DFT results

| Crystal | Space group | Case | Method | Remark | Result |
|---|---|---|---|---|---|
| SiC (silicon carbide) | F-43m, No. 216 | Ga substituting for Si at the (110) antiphase boundary, laterally displaced from the ideal structure, net charge -1 e (e > 0) | r2SCAN | - | shortest interatomic distance from Ga at the site adjacent to the fault plane (closest site) 1.982 Å; distance between Ga and its closest neighboring atom, far from the fault 1.995 Å |
| Ge (germanium) | Fd-3m, No. 227 | substitutional Ga on the Ge site at a perfect screw dislocation, Burgers vector 1/2⟨110⟩, line along ⟨110⟩, core structure: glide set, reconstructed with a double period, one defect per 16.1 Å of line | r2SCAN | - | shortest interatomic distance to Ga at the core in charge state -1 2.44 Å; q_Löwdin(Ga) at the dislocation core, defect charge q = -1 -0.09 e; distance from the dislocation core center to the most stable site, q = -1 4.1 Å; excess Voronoi volume of its most stable site in the clean dislocation core, for charge state -1 1.6 % |
| Co (cobalt) | P6₃/mmc, No. 194 | Ga substituting for Co at the basal ⟨a⟩ edge dislocation, b = 1/3⟨11-20⟩, ξ ∥ ⟨1-100⟩, gliding on (0001), periodic images of the defect 8.7 Å apart along the line | RPBE | - | bulk value of the shortest Ga bond length 2.55 Å; Löwdin partial charge of Ga in bulk material -1.16 e; Hirshfeld moment on the Ga atom in the bulk crystal 0.11 μ_B |
| interstitial Ga in amorphous Al₂O₃ | - | charge state +2, averaged over the lowest-energy site in each cell | r2SCAN | this method missed its lab check; a learned potential made the glass | separation of the gallium atom from its closest neighbor 1.90 Å |